First-principles data

Gd2Bi2S3O3 (Cm, #8) by MACE-MPA-0 (machine-learned potential) (remark: doubtful: the cell and its end members may not have kept one structure) → ΔH_mix relative to GdBiO3 (Cm) and GdBiS3 (Cm) -44.19 meV per atom
PrAgSb2 (P4/nmm, #129) by HSE12 → net magnetization 0.51 μB/atom
V2Sn2S3Se5, neutral missing S atom (Va_S) (site 2 of 3) in a sheet, 36-atom cell, μ_i = μ_i(pure element) by HSE06 (remark: doubtful: it includes the strain energy of another functional's geometry) → defect formation enthalpy ΔH_f -2.75 eV
NaBGeO4 (I-4) by r2SCAN → cell parameter a 4.810 Å, c-axis lattice parameter 6.891 Å
As2Te5 (C2/m, #12), neutral missing Te atom (V_Te) (2-fold site), supercell size: 35 atoms by HSE06+D3(BJ) → DOS within ~0.4 eV of E_F 0.204 states/eV per atom
Pb3Se2Te (P2/m, #10) by MS2 → theoretical widest DOS gap near the Fermi level E_F 0.289 eV, theoretical ε(lowest unoccupied) − ε(highest occupied) 0.289 eV
Hf3Ni4Ge2Si2 (Immm, #71) by vdW-DF-C09 (remark: doubtful: it includes the strain energy of another functional's geometry) → ΔE_f -0.81 eV/atom
PtV2Te6, neutral missing Te atom (Va_Te) (next to 1 Pt and 2 V) in a sheet, supercell size: 27 atoms by r2SCAN+D3(BJ) → E_vac − E_F 4.88 eV
YCu6O8Cl (Fm-3m), neutral Cu vacancy, 32-atom cell by vdW-DF2 → DOS within ~0.4 eV of E_F 0.450 states/eV per atom
Pd4Au4Bi (I4/mmm, #139) by PBEsol → atomic volume 16.7 Å3/atom
KOsOCl4 (C2/m, #12) by HSE06+D3(BJ) (remark: doubtful) → largest single-site spin moment (m_max) 0.473 Bohr magnetons
Ag4TeS5 (I4/m) by PBEsol → theoretical band gap 0.00 eV
Ti3Pd4 (R-3, #148), Pd-site Cu (Cu_Pd) (8-fold site), 1/16 substitution by r2SCAN+rVV10 → DOS within ~0.4 eV of E_F 0.943 states/eV per atom
NbSeTe (R3m, #160), two-dimensional structure, 1-layer by rVV10 → theoretical band gap 0.00 eV
LiBeAs (P63mc, #186), (11-20)-oriented surface, 7.7 Å slab by rev-vdW-DF2 → electron affinity (EA) 3.28 eV
HfIr2Zn (Fm-3m), neutral Zn vacancy, 32-atom cell by LDA+SOC (remark: doubtful) → DOS within ~0.4 eV of E_F 0.283 states/eV per atom
La2PtPd (R-3m), (11-20) surface, 8.4 Å film by PET-MAD-S 1.6 (machine-learned potential) → surface energy σ 1.04 J m⁻²
VRuRhZn (F-43m, #216), vanadium-site Mo (Mo_V), 1/8 substitution by mBEEF (remark: doubtful: it includes the strain energy of another functional's geometry) → substitution energy 1.60 eV
Y2TiNbSi2 (P-4m2), neutral Ti-on-Nb antisite, 24-atom cell, from the pure elements by PBEsol → defect formation enthalpy ΔH_f -0.06 eV
ordered Hf0.25Zr0.75P (Pm-3m, #221), P-site Sb (Sb_P) (next to 2 Hf and 4 Zr), 1/16 substitution by PBEsol → DOS within ~0.4 eV of E_F 0.443 states/eV per atom
Ba4Au3 (C2/m, #12) by HSE06 → theoretical band gap 0.00 eV
CaZnAsCl, Cl-site Se (Se_Cl) in a sheet, 1/8 substitution by r2SCAN → cell parameter a 4.125 Å, vertical distance between the top and bottom atoms 10.07 Å, average nearest-neighbor distance at the 3-coordinate dopant site 2.719 Å, per-atom area change ΔA/A_0 -0.361 %
NpS2 (P4/nmm, #129) by HSE06 → theoretical band gap 0.00 eV
YCuF6 (R-3), Zn substituting for Cu, 1 in 4 by PET-OMat-S (machine-learned potential) → substitution energy -1.20 eV